Q: What does r2SCAN+D3(BJ) give for C₁₂H₄F₄Cl₂O₂ [P1̄, triclinic] (at 4 GPa)?
A: The longest distance from C to its first shell of neighbours is 1.383 Å and the change in volume is -16.94 %.

Q: What does HSE06+D3 give for CF₅NS₂ [P1̄, triclinic] (-1% biaxial strain in the (100) plane)?
A: The longest distance from C to its first shell of neighbours is 1.216 Å.

Q: What does HSE06+D3 give for C9H6AuClN3PS3 [P-1]?
A: The longest distance from C to its first shell of neighbours is 1.312 Å.

Q: What does r²SCAN give for Zr₂Mo₂CN₃ [Imm2, orthorhombic] (-0.5% uniaxial strain along [010])?
A: The longest distance from C to its first shell of neighbours is 2.342 Å and the mean transverse strain is 0.151 %.

Q: What does HSE06+D3 give for C₁₃H₁₂N₂O₂ [P1̄, triclinic] (+1.6% biaxial strain in the (001) plane) (remark: doubtful: a label or description may not fit the structure that was computed)?
A: The longest distance from C to its first shell of neighbours is 1.516 Å.

Q: What does r²SCAN give for CSi₄ [Imm2, orthorhombic]?
A: The longest distance from C to its first shell of neighbours is 2.024 Å.

Task: estimate the r2SCAN+D3(BJ) result for C4F12O5Sb2 [C2/c] (at 2 GPa).
Answer: longest distance from C to its first shell of neighbours 1.340 Å and change in volume -11.67 %

Q: What does HSE06+D3 give for C₈H₁₂N₄ [P1̄, triclinic]?
A: The longest distance from C to its first shell of neighbours is 1.528 Å.